{"formula": "2,2,6,6-tetramethyl-3,5-heptanedione (enol) adsorbed on α-cristobalite SiO2(101) with 2.4 OSiMe3 and 2.4 OH per nm²", "case": "non-dissociative adsorption, θ = 0.61 nm⁻²", "xc": "RPBE-D3//r2SCAN+rVV10", "remark": "not checked against measurements; one of several forms of this termination", "electronic adsorption energy ΔE_ads, exothermic negative [eV]": -0.70}